Calculated properties

compound; system; method; remark; result
a-SiO2 (4.1 OH/nm²); "C atom (in a molecule with no bond to the surface; bonded to 3 H and C) of intact adsorbed RuCpEt(CO)2, 0.69 nm⁻² coverage"; r²SCAN ΔSCF on r²SCAN+rVV10 geometries; "not checked against measurements; one small patch, and a learned potential made the glass; the surface is metastable, as it has a lower form"; "core-level C 1s binding-energy shift (relative to C bonded to 3 H and C in gaseous RuCpEt(CO)2) -0.40 eV; initial-state part of the C 1s shift (relative to C bonded to 3 H and C in gaseous RuCpEt(CO)2) 0.20 eV; final-state (screening) part of the C 1s shift (relative to C bonded to 3 H and C in gaseous RuCpEt(CO)2) -0.60 eV"
Ru(0001) with one fcc-bound H atom per top-layer Ru atom; "C atom (in CHOS; bonded to H, O and S) of reacted COS (turned into CHOS (with H from the slab, on Ru)), 0.99 nm⁻² coverage"; r²SCAN ΔSCF on r²SCAN+rVV10 geometries; "not checked against measurements; other products may be lower"; "ΔBE(C 1s) vs. C bonded to O and S in COS(g), bare-surface work function added -4.27 eV; initial-state part of the C 1s shift (relative to C bonded to O and S in gaseous COS, after adding the adsorbate-free surface's work function) -0.20 eV; final-state (screening) part of the C 1s shift (relative to C bonded to O and S in gaseous COS, after adding the adsorbate-free surface's work function) -4.07 eV"
bare Si(100) in the p(2×2) buckled-dimer reconstruction; "C atom (bonded to 3 H and C; C-C 1.51 Å) of intact adsorbed GaEt3, 0.85 nm⁻² coverage"; PBEsol ΔSCF on r²SCAN+rVV10 geometries; "not checked against measurements; at best metastable, as a reacted form is lower"; C 1s XPS chemical shift vs. C bonded to 3 H and one C in gaseous TEGa -1.12 eV
hydroxylated m-HfO2(-111) with terminal and bridging OH coverages of 2.3 and 2.3 nm⁻²; "C atom (bonded to 3 C and Hf; one of 2 alike) of intact adsorbed Hf(MeCp)2Me(OMe), 0.76 nm⁻² coverage"; HSE06 ΔSCF on r²SCAN+rVV10 geometries; not checked against measurements; core-level C 1s binding-energy shift (relative to C bonded to 3 C and Hf in gaseous Hf(MeCp)2Me(OMe)) -0.28 eV
bare Mo(110); C atom (bonded to H and 2 N) of intact adsorbed 1,2,4-triazole, coverage 0.89 per nm²; r²SCAN ΔSCF on r²SCAN+rVV10 geometries; not checked against measurements; "core-level C 1s binding-energy shift (relative to C bonded to H and 2 N in gaseous triazole, 1.32 and 1.36 Å from its heavy neighbours, after adding the adsorbate-free surface's work function) -1.71 eV; initial-state part of the C 1s shift (relative to C bonded to H and 2 N in gaseous triazole, 1.32 and 1.36 Å from its heavy neighbours, after adding the adsorbate-free surface's work function) 1.85 eV; final-state (screening) part of the C 1s shift (relative to C bonded to H and 2 N in gaseous triazole, 1.32 and 1.36 Å from its heavy neighbours, after adding the adsorbate-free surface's work function) -3.56 eV"
bare non-crystalline InGaZnO4; "C atom (bonded to 3 H and Pt; one of 3 alike) of intact adsorbed Pt(MeCp)Me3, 0.86 nm⁻² coverage"; PBEsol ΔSCF on r²SCAN+rVV10 geometries; "not checked against measurements; one small patch, and a learned potential made the glass"; core-level C 1s binding-energy shift (relative to C bonded to 3 H and Pt in gaseous Pt(MeCp)Me3) 0.61 eV